First-principles data

With scalar-relativistic CCSD(T), we obtain for a free pair of neutral magnesium and barium atoms (lowest electronic state found, relative to the separate atoms) (remark: not checked against measurements) an interaction energy at a separation of 2 Å of 6.368 eV, an interaction energy at a separation of 2.2 Å of 4.070 eV, an interaction energy at a separation of 2.4 Å of 2.779 eV, an interaction energy at a separation of 2.6 Å of 2.012 eV, an interaction energy at a separation of 2.8 Å of 1.399 eV and an interaction energy at a separation of 3 Å of 0.915 eV.

With scalar-relativistic ωB97M-V, we obtain for an isolated system of two neutral chlorine atoms (lowest electronic state found, relative to the separate atoms) (remark: not checked against measurements) an interaction energy at a separation of 1 Å of 77.46 eV, an interaction energy at a separation of 1.1 Å of 47.14 eV, an interaction energy at a separation of 1.2 Å of 27.85 eV, an interaction energy at a separation of 1.3 Å of 15.70 eV, an interaction energy at a separation of 1.4 Å of 8.103 eV and an interaction energy at a separation of 1.5 Å of 3.388 eV.